Calculations on Si2 Ta1 V1 [Immm] with DFT-PBEsol yield a ΔHf of -0.32 eV per atom.